DFT results

crystal; symmetry; case; method; remark; result; lab value
TiTaSn4; I4/mcm; Nb atom occupying a Ti lattice site, on 1 of 4 sublattice sites; HSE06; -; mean density of states in a window of roughly ±0.4 eV centred on EF 0.429 states/eV per atom; -
Ta3W2Mo2; P-1; -; PBEsol; without LO-TO splitting; highest Γ-point phonon frequency 229 1/cm; -
In2Ga3P2Sb3; Cm; (010) surface, 6.4 Å film; HISS+SOC; -; E_vac − E_VBM 5.44 eV; -
Rh2NiInB; P4/mmm; -; r2SCAN; -; K0 205 GPa; -
Ca4PtAu; -; (101) film, about 12 Å thick ({111} on the underlying cubic axes), with Y for the outermost Ca; HSE06; -; theoretical bandgap energy 0.00 eV; -
CeAgSi2; Cmcm; -; r2SCAN; -; net magnetic moment μ 0.16 μB per atom; -
Ra2ZnBi2; Ibam; -; HISS; -; "theoretical minimum vertical band gap 1.055 eV; reciprocal of the direction-averaged inverse hole effective mass 0.186 mₑ"; -
Cd3Zn2SeTe4; I-4m2; -; PBEsol; -; volume 30.3 Å^3/atom; -
Tl2MnBr4Cl2; I4/mmm; -; LDA; -; average electron effective mass 0.45 mₑ; -
In3GaAs3Sb; R3m; Ge atom occupying a Ga lattice site, on 1 of 4 sublattice sites; r2SCAN; -; "unit-cell edge length a 4.343 Å; average of the 4 shortest interatomic distances from the doping site 2.644 Å; ΔV_atom/V_atom 1.016 %"; -
YGa3Al2; P-3m1; -; HSE06; -; theoretical bandgap energy 0.00 eV; -
YMoW3Cu3O12; R-3; -; HSE06; -; net magnetic moment μ 0.00 μB per atom; -
HgZn5Se3Te3; Cm; Cl atom occupying a Te lattice site (site 2 of 3), on 1 of 9 sublattice sites; HSE06; doubtful; substitution energy 0.69 eV; -
ZrInTe; I4/mmm; (100) slab, d_slab = 4.0 Å; HSE12s; -; theoretical bandgap energy 0.00 eV; -
Sc2HfGe2; P4/mbm; (100) slab, d_slab = 3.6 Å; AM05; doubtful: it includes the strain energy of another functional's geometry; surface energy 2.05 J m-2; -
barium hexafluoroplumbate; R-3; (11-20) slab, d_slab = 11.1 Å; r2SCAN; -; surface energy 0.26 J m-2; -
NbIr; P4/mmm; Bi substituting for Nb, 1 in 16; PET-OMat-S (machine-learned potential); -; substitution energy 2.17 eV; -
Ag2SnTe3; Fdd2; -; PBEsol; -; "theoretical widest DOS gap near the Fermi level EF 0.470 eV; theoretical gap between the highest occupied and lowest unoccupied levels 0.000 eV"; Ag2SnTe3 (phase not stated): band gap 0.08 eV (thermal gap, transport)
Nb3VO10; Pm; -; r²SCAN+D3(BJ); -; reciprocal of the direction-averaged inverse hole effective mass 2.120 mₑ; -
Ba6Ni2SiO7; P1; middle one of the dopant pairs; HSE06; doubtful: the reference from which the result counts may be unsound; pair association energy (negative favors association) -2.684 eV; -
Ti6Ir5; Cmmm; (010) slab, d_slab = 19.0 Å; vdW-DF3-opt1; doubtful: it includes the strain energy of another functional's geometry; surface energy 2.22 J m-2; -
RhCuSe4; P2/m; Zn atom occupying a Cu lattice site, on 1 of 4 sublattice sites; r2SCAN; -; mean density of states in a window of roughly ±0.4 eV centred on EF 0.278 states/eV per atom; -
InGaTe2; I4/mcm; (101) surface, 7.8 Å film; SevenNet-0 (machine-learned potential); -; surface energy 0.26 J m-2; -
Ru9Ir7; P3m1; -; vdW-DF-cx; -; mean density of states in a window of roughly ±0.4 eV centred on EF 0.933 states/eV per atom; -
NiPt3O8; P-3m1; -; r²SCAN+rVV10; -; volume 11.0 Å^3/atom; -
W2TiMoSe8; Pmm2; neutral interstitial Se, 24-atom supercell; vdW-DF-cx; doubtful: the cells may differ in a second way, such as a distortion that only some of them made, so their differences needn't come from the stated change; mean density of states in a window of roughly ±0.4 eV centred on EF 0.351 states/eV per atom; -
CuSnSbSe3; P2_1/m; -; HSE06; -; "theoretical minimum vertical band gap 0.864 eV; reciprocal of the direction-averaged inverse hole effective mass 0.297 mₑ"; -
KIrF6; -; (11-20) film, about 8 Å thick (on the ordered crystal's own axes); PBEsol; -; largest single-site spin moment (m_max) 0.980 Bohr magnetons; -
MgSc3Au2; P4/mmm; (110) slab, d_slab = 9.7 Å; PBEsol; -; vacuum work function 3.85 eV; -
Pb4SnSSe4; C2/m; (100) slab, d_slab = 12.3 Å; rev-vdW-DF2; doubtful: it includes the strain energy of another functional's geometry; surface energy 0.52 J m-2; -
Cd4HgS4Se; Cm; (010) slab, d_slab = 8.3 Å; AM05; -; E_vac − E_VBM 5.76 eV; -
V2FeNiSn2; I-42d; neutral Sn-site vacancy, 24-atom supercell; PBEsol; -; "total magnetization of the cell 2 Bohr magnetons; largest single-site spin moment (m_max) 1.869 Bohr magnetons"; -